DFT results

HgIn₄P₄Se [R3m, #160] was studied in HISS, where its volume equals 25.8 Å³ per atom.
Within r2SCAN+rVV10, MnNiPdSe₆ [P312, #149] (remark: not the ground state) is found to have a density of states within about 0.2 eV of the Fermi level of 0.322 states/eV per atom, a spin polarisation near the Fermi level of 22.53 % and a largest spin moment on one atom of 3.287 μB.
Within GGA-PBEsol, Hf₂InS [R3m, #160] is found to have a volume of 19.5 Å³ per atom.
NbCuSe₂ [P6₃mc, #186] was studied in PBEsol+DMFT, where its largest lasting moment of a d shell in the paramagnet equals 0.053 μB, its largest instantaneous moment of a d shell equals 1.702 μB and its mass enhancement of the quasiparticles equals 1.081.
AuSbS₂ [Pnma, #62] was studied in BEEF-vdW (remark: doubtful), where its electron effective mass equals 0.64 electron masses.
InCdF3 [Pm-3m] was studied in HSE, where its volume equals 17.7 Å³ per atom.
Within r2SCAN+SOC, Sr2PdIn3 [Cm] is found to have a formation energy of -0.66 eV per atom.
In₂Ga₄AlP₇ [Imm2, #44] was studied in r2SCAN+D3(BJ)-ATM, where its hole mass (harmonic mean over directions) equals 0.289 m_e.